Calculated properties

- cubic Pt (Fm-3m), one phosphorus atom captured by a single vacancy: r²SCAN (remark: not checked against measurements; run without spin, though r2SCAN would give the crystal moments) log₁₀ cv for 50% P trapping at 100 °C (cv in vacancies per host atom) -16.5, log₁₀ cv for 50% P trapping at 400 °C (cv in vacancies per host atom) -9.9, log₁₀ cv for 50% P trapping at 800 °C (cv in vacancies per host atom) -6.9
- cubic RhAl (Pm-3m), one P atom captured by the Al monovacancy: PBEsol on rescaled r2SCAN geometries (remark: not checked against measurements; the small cell strains the interstitial, raising its energy) log₁₀ cv for 50% P trapping at 100 °C (cv in vacancies per host atom) -72.1, log₁₀ cv for 50% P trapping at 400 °C (cv in vacancies per host atom) -40.0, log₁₀ cv for 50% P trapping at 800 °C (cv in vacancies per host atom) -25.1
- cubic TiC (Fm-3m), one P atom captured by the Ti monovacancy: RPBE on rescaled r2SCAN geometries (remark: not checked against measurements; the lowest interstitial has a host atom off its site, which may take a high barrier to reach; in the undisturbed crystal it would dissolve less, bind to vacancies more strongly and perhaps move faster; the lone vacancy reconstructs, with host C displaced off the lattice sites) log₁₀ cv for 50% P trapping at 100 °C (cv in vacancies per host atom) -61.8, log₁₀ cv for 50% P trapping at 400 °C (cv in vacancies per host atom) -34.0, log₁₀ cv for 50% P trapping at 800 °C (cv in vacancies per host atom) -21.1
- tetragonal NbAl3 (I4/mmm), one P atom captured by the Nb monovacancy: RPBE on rescaled r2SCAN geometries (remark: not checked against measurements) log₁₀ cv for 50% P trapping at 100 °C (cv in vacancies per host atom) -48.8, log₁₀ cv for 50% P trapping at 400 °C (cv in vacancies per host atom) -27.2, log₁₀ cv for 50% P trapping at 800 °C (cv in vacancies per host atom) -17.2